{"formula": "SiC", "sg": "F-43m, #216", "case": "Ta dopant on the Si sublattice at the C-core Lomer dislocation (pure edge), Burgers vector 1/2⟨110⟩, line along ⟨110⟩, glide plane (001), core structure: 5/7 ring, one defect per 12.3 Å of line", "xc": "HSE06 on r²SCAN geometries", "remark": "the same calculation in r2SCAN missed its lab check in Si; the crystal between the cell's cores is strongly sheared", "Eb to the dislocation (q = +1, Eb > 0 attractive) [eV]": 1.36}
{"formula": "GaN (gallium nitride)", "sg": "P6_3mc, #186", "case": "substitutional Y on the Ga site at a pure-edge threading dislocation (b = a), Burgers vector 1/3⟨11-20⟩, line along [0001], glide plane (1-100), core structure: 8 ring, one defect per 10.4 Å of line", "xc": "HSE06 on r²SCAN geometries", "remark": "the same calculation in r2SCAN missed its lab check in Si; the clean core has a lower form, which was corrected for; the core shifts or is rebuilt, so it depends on the defects' spacing", "segregation energy to the dislocation with EF at VBM + 0.65 eV, sign chosen so that positive means attraction [eV]": 3.05, "segregation energy to the dislocation with EF at VBM + 2.84 eV, sign chosen so that positive means attraction [eV]": 3.05}
{"formula": "GaAs (gallium arsenide)", "sg": "F-43m, #216", "case": "O_i at the Ga core of the perfect 60° dislocation, Burgers vector 1/2⟨110⟩, line along ⟨110⟩, glide plane (111), core structure: glide set, with a 5/7 ring and a single period, one defect per 16.0 Å of line", "xc": "DFT-r2SCAN", "remark": "this method missed its lab check in Si", "segregation energy to the dislocation with EF at VBM + 0.16 eV, sign chosen so that positive means attraction [eV]": 2.30, "segregation energy to the dislocation with EF at VBM + 0.72 eV, sign chosen so that positive means attraction [eV]": 2.30}
{"formula": "Ge", "sg": "Fd-3m, #227", "case": "He_i at the core of the undissociated screw dislocation, Burgers vector 1/2⟨110⟩, line along ⟨110⟩, core structure: glide set, reconstructed with a double period, one defect per 16.1 Å of line", "xc": "HSE06 on r²SCAN geometries", "remark": "the same calculation in r2SCAN missed its lab check in Si; the clean core has a lower form, which was corrected for; an electronic state is unsure", "segregation energy to the dislocation with EF at VBM + 0.17 eV, sign chosen so that positive means attraction [eV]": 0.50, "segregation energy to the dislocation with EF at VBM + 0.42 eV, sign chosen so that positive means attraction [eV]": 0.50}
{"formula": "Si", "sg": "Fd-3m, #227", "case": "V_Si at the vacancy-type Frank partial dislocation, Burgers vector 1/3⟨111⟩, line along ⟨110⟩, fault plane (111), core structure: 5/7 ring, with every atom fourfold, one defect per 15.4 Å of line", "xc": "DFT-r2SCAN", "remark": "this method missed its lab check; may include the metastable core's own relaxation", "segregation energy to the dislocation with EF at VBM + 0.15 eV, sign chosen so that positive means attraction [eV]": 2.95, "segregation energy to the dislocation with EF at VBM + 0.54 eV, sign chosen so that positive means attraction [eV]": 2.83}